DFT results

## 4H-silicon carbide (P63mc), As_Si–S_C center, 4H polytype, charge +1, C3v symmetry, atom: the defect's S, with 3 Si and 1 As as neighbours
r²SCAN results
single-atom (Einstein) wavenumber (stiffest axis, with all other atoms held): 424 cm-1
single-atom (Einstein) wavenumber (middle axis, with all other atoms held): 422 cm-1
single-atom (Einstein) wavenumber (softest axis, with all other atoms held): 348 cm-1